crystal, symmetry, case, theory, remark, result, expt.
C5H5Cl3GaN, "P21/c, monoclinic", -, rVV10, -, Voigt–Reuss–Hill shear modulus 4.54 GPa; Hill Young's modulus EH 12.08 GPa; polycrystalline Poisson's ratio ν (Hill average) 0.329, -
ordered Sn0.75Ge0.25O2, "Pmmm, orthorhombic", +0.5% biaxial strain in the (010) plane, r²SCAN, -, hole effective mass mh* harmonically averaged over directions 1.601 m_0; strain energy 0.791 meV/atom; mean in-plane stress (negative in compression) 2.654 GPa, -
FeRu5Si4, P4/mmm, -, r²SCAN, not the ground state, volume 12.5 Å³ per atom, -
intermetallic Fe5CoNi6, "Immm, orthorhombic", on the lattice of Fe5CoPt6, r²SCAN, -, theoretical bandgap 0.00 eV, -
ordered CdS0.75Te0.25, "Cmmm, orthorhombic", -, r²SCAN, -, heat of formation -0.58 eV per atom, -
intermetallic Cr13CoIr2, "P4/mmm, tetragonal", -, GGA-PBEsol, doubtful, wavenumber of the lowest-lying optical phonon at the Brillouin zone centre (negative if imaginary) 13.87 cm-1, -
bcc tungsten, -, -2.25% uniaxial strain along [111], r²SCAN, -, lattice parameter a 3.163 Å; mass density 19.31 g cm⁻³; nearest-neighbor distance averaged over all atoms 2.686 Å; shortest center-to-vertex distance in the W coordination polyhedron 2.686 Å; longest W–neighbour distance in the first coordination sphere 2.757 Å; average Poisson strain 0.641 %, "unstrained W (Im-3m): density 19.25 g/cm³ (near STP); unstrained W (bcc, Im-3m): a = 3.15 Å (298 K)"
Hf2FePtSb2 (hafnium iron platinum antimonide), "I-42d, tetragonal", -2.4% biaxial strain in the (001) plane, r2SCAN+rVV10, -, conduction-band effective mass 1.87 m_0, -
ordered Ga0.2Al0.8As0.8Sb0.2, "Imm2, orthorhombic", -1.5% biaxial strain in the (001) plane, r²SCAN, -, volume 23.7 Å³ per atom, -
Cs3RhO4 (cesium rhodium oxide), "I4/mmm, tetragonal", -, optB88-vdW, -, "near-Fermi-level density of states (DOS, window half-width ≈ 0.2 eV) 0.501 states/eV per atom; spin polarisation near the Fermi level 99.51 %; highest spin magnetic moment among all atomic sites 0.898 Bohr magnetons", -
ordered TiSSe0.5Te0.5, "Cm, monoclinic", -, r2SCAN+rVV10, -, volume 22.3 Å³ per atom, -
intermetallic Ni7Cu2, "P-31m, trigonal", at 4 GPa, PET-OMat-S (machine-learned potential), -, volume 10.7 Å³ per atom, -
Zr3O, R-3c, +2% biaxial strain in the (11-20) plane, HSE, -, theoretical bandgap 0.00 eV, -
intermetallic Sr4PdAg3, "R-3m, rhombohedral", -, HSE, -, elastic stiffness coefficient c33 48.06 GPa; elastic stiffness coefficient c44 12.18 GPa; polycrystalline Poisson's ratio ν (Hill average) 0.314; longitudinal sound velocity vl (polycrystalline) 2.850 km/s; aggregate shear-wave velocity VS 1.485 km/s; ΘD (elastic) 159.5 K, -
C4MnNS5, "C2/c, monoclinic", at 2 GPa, rVV10, -, volume 19.3 Å³ per atom, -
Zr2TiSn2Se10, P3m1, -, rev-vdW-DF2, -, volume 24.9 Å³ per atom, -
Sn5Si10C, "P3m1, trigonal", -, MACE-MPA-0 (machine-learned potential), -, volume 23.3 Å³ per atom, -
Ga4B3Sb7, R3, -, r²SCAN, doubtful, conduction-band effective mass 0.17 m_0, -
manganese tetraboride, "Immm, orthorhombic", spins up-up-down, BEEF-vdW, -, "near-Fermi-level density of states (DOS, window half-width ≈ 0.4 eV) 0.156 states/eV per atom; spin polarisation near the Fermi level -1.04 %; highest spin magnetic moment among all atomic sites 0.631 Bohr magnetons", -
Cu6Fe2SnS8, P-4m2, -, r²SCAN, not the ground state, net spin moment 0.43 μB per atom, -
Cu2NiO2 (copper nickel oxide), "C2/c, monoclinic", spins parallel, r²SCAN, -, highest spin magnetic moment among all atomic sites 1.528 Bohr magnetons, -
ZnSnAsP, "I212121, orthorhombic", +2.4% uniaxial strain along [100], r²SCAN, -, hole effective mass mh* harmonically averaged over directions 0.120 m_0; strain energy 2.930 meV/atom; uniaxial stress (tension positive) 1.706 GPa, -
Y2FePt3Si4 (yttrium iron platinum silicide), "P-4m2, tetragonal", -, GGA-PBEsol, -, elastic stiffness coefficient c33 250.6 GPa; elastic stiffness coefficient c44 77.64 GPa; polycrystalline Poisson's ratio ν (Hill average) 0.321; longitudinal sound velocity vl (polycrystalline) 5.264 km/s; aggregate shear-wave velocity VS 2.703 km/s; ΘD (elastic) 355.7 K, -
LaBiS, P4/nmm, -2.4% biaxial strain in the (001) plane, GGA-PBEsol, "doubtful: the k-mesh, or the interpolation on it, may be too coarse", "near-Fermi-level density of states (DOS, window half-width ≈ 0.2 eV) 0.125 states/eV per atom", -